crystal & space group & system & theory & remark & result \\
\hline
gas-phase ion-pair formation e⁻ + InMe(Me-amd) → In(Me-amd)⁺ + CH3⁻ + e⁻ & - & Me-amd: N,N'-dimethylacetamidinato & ωB97M-V//ωB97X-D3(BJ) & not checked against measurements & thermochemical threshold at 0 K 7.89 eV \\
HfB$_2$ & P6/mmm & neutral Hf vacancy (VHf), chemical potentials bounded by the elemental phases or spontaneous vacancy formation, competing compounds not considered & r2SCAN meta-GGA & not checked against measurements; may not be converged with the cell's size & formation energy in the Hf-rich limit 4.62 eV; formation energy in the B-rich limit 1.41 eV \\
a-InGaZnO (In:Ga:Zn = 2:1:1) & - & O vacancy (charge +1; the missing O was bonded to 3 In; nearest metals In at 1.8 Å, In at 2.1 Å, In at 2.3 Å, In at 3.1 Å and Ga at 3.3 Å) & HSE06 hybrid DFT & not checked against measurements; a learned potential made the glass; it may ionize in a larger cell & energy with respect to the mean of the two adjacent charge states (positive means this state is never stable) 0.30 eV \\
ligand-exchange pathway from SiBr$_4$ + Zn(C$_2$H$_5$)$_2$ to SiBr$_3$CH$_2$CH$_3$ + Zn(C$_2$H$_5$)Br in the gas phase & - & - & transition-state theory with Eckart tunneling on ωB97M-V//ωB97X-D3(BJ) & not checked against measurements & log10(k$_∞$/cm³ molecule⁻¹ s⁻¹) at 100 °C -27.6; log10(k$_∞$/cm³ molecule⁻¹ s⁻¹) at 200 °C -25.0; log10(k$_∞$/cm³ molecule⁻¹ s⁻¹) at 300 °C -23.4; log10(k$_∞$/cm³ molecule⁻¹ s⁻¹) at 400 °C -22.1 \\